With r2SCAN, we obtain for a (001) slab of Ba2VO4 (barium vanadium oxide) [I4/mmm] (6.6 Å thick layer) an E_vac − E_CBM of 0.66 eV.

Calculations on a 2D slab of SnSSe with r2SCAN yield an E_vac − E_CBM of 5.20 eV.

With PBEsol, we obtain for a (100) slab of Pb4SnTe5 (lead tin telluride) [I4/mmm] (9.1 Å thick layer) an E_vac − E_CBM of 3.97 eV.

Calculations on a (001) slab of SrAuP (strontium gold phosphide) [P213] (6.5 Å thick layer) with HISS yield an E_vac − E_CBM of 3.39 eV.